SiH2/Ir(211) adsorption system by rev-vdW-DF2 (remark: some starts fell apart, so it may be short-lived) → minimum bond length from adsorbed-species silicon to surface iridium 2.39 angstrom, intra-adsorbate Si–H bond length 1.50 angstrom
cyclo[CH(SiCl)CHCHCHCH] on Si-terminated IrSi(011) (axes b < a < c) by rev-vdW-DF2 → minimum bond length from adsorbed-species silicon to surface iridium 2.34 angstrom, minimum bond length from adsorbed-species carbon to surface silicon 1.93 angstrom, minimum bond length from adsorbed-species carbon to surface iridium 2.18 angstrom, intra-adsorbate Cl–Si bond length 2.12 angstrom, intra-adsorbate Si–C bond length 1.90 angstrom, largest C-C bond length inside the adsorbate 1.56 angstrom